Calculated properties

compound; case; functional; remark; mean nearest-neighbor distance of Si [Å]; displacement of Si from the lattice site [Å]; mean nearest-neighbor distance of the replaced atom in the undoped host [Å]
AlSb (space group F-43m) doped with 2.7×10²⁰ cm⁻³ Si occupying 1.56% of the Sb sublattice; periodic array of neutral dopants, at the undoped r2SCAN+rVV10 lattice, site symmetry -43m; r2SCAN meta-GGA; not checked against measurements; 2.453; 0.00; 2.667
GaSb (F-43m) with a substitutional silicon concentration of 1.1×10²¹ cm⁻³ (6.25% of the antimony sublattice); periodic array of neutral dopants, at the undoped r2SCAN+rVV10 lattice, site symmetry -43m; r2SCAN meta-GGA; not checked against measurements; 2.425; 0.00; 2.643